According to r2SCAN on HSE06 geometries, an Au substitutional on Si (Au_{Si}) in low quartz (silicon(IV) oxide) (-2 charge state, S = 1/2, symmetry close to C1) has a net spin on all the Au atoms of 0.57 electrons, a net spin on all the O atoms of 0.42 electrons and a net spin on all the Si atoms of 0.02 electrons. At the DD-PBE0 on HSE06 geometries level, an Au substitutional on Hf (Au_{Hf}) in monoclinic hafnium dioxide (P2₁/c) (0 charge state, S = 1/2, symmetry close to C1) (remark: this charge is never the stable one) shows a net spin on all the Au atoms of 0.01 electrons, a net spin on all the Hf atoms of -0.03 electrons and a net spin on all the O atoms of 1.02 electrons. At the DD-PBE0 on HSE06 geometries level, Au on Si's site next to interstitial O in diamond cubic Si (Fd-3m) (charge 0, spin 1/2, about Cs symmetry) shows a net spin on all the Au atoms of 0.16 electrons, a net spin on all the O atoms of 0.00 electrons and a net spin on all the Si atoms of 0.84 electrons. According to PBEsol on HSE06 geometries, an Au substitutional on Si (Au_{Si}) in beta-trisilicon tetranitride (-2 charge state, S = 1/2, symmetry close to C1) has a net spin on all the Au atoms of 0.42 electrons, a net spin on all the N atoms of 0.52 electrons and a net spin on all the Si atoms of 0.05 electrons.